Computed values

Task: estimate the r²SCAN+rVV10//rev-vdW-DF2 result for CH3CH(CH3)OH(ads) → CH3CH(CH3)O(ads) + H(ads) on Mo(110) at a N(CH3)2 precoverage of 4.5 nm⁻² (1.12 nm² cell) (remark: the same calculation in rev-vdW-DF2 missed its lab check on clean surfaces' barriers; the layer rearranges into a higher form than its reference, and a lower one may exist; any barrier to entering the layer is left out).
Answer: energy of the transition state relative to the gas-phase reactant -0.06 eV

Task: estimate the optB88-vdW//rev-vdW-DF2 result for the conversion of adsorbed CH3CH2I to adsorbed C2H5 plus adsorbed iodine on Ru(0001) covered beforehand by 0.6 p-cymene per nm² (1.59 nm² cell, cymene: p-cymene) (remark: the same calculation in rev-vdW-DF2 missed its lab check on clean surfaces' barriers; any barrier to entering the layer is left out).
Answer: energy of the transition state relative to the gas-phase reactant -0.91 eV